| Crystal | Space group | Method | Atomic volume [Å³/atom] |
|---|---|---|---|
| NiMoN2 | Amm2 | r²SCAN | 9.5 |
| monoclinic TiPtYTe5 | P21/m | r2SCAN+rVV10 | 27.8 |
| rhombohedral Be6BO6N | R3m | r²SCAN | 6.7 |
| tetragonal Be4ZnTe5 | I-4 | r2SCAN+rVV10 | 23.4 |
| triclinic Cu3Ag2O6 | P-1 | r²SCAN | 12.0 |
| monoclinic Bi4HgAu5Cs5 | P2/c | r²SCAN | 42.2 |
| monoclinic IrZrPtS5 | P21/m | r2SCAN+rVV10 | 19.6 |
| trigonal AlGdO2 | P-3 | r²SCAN | 12.7 |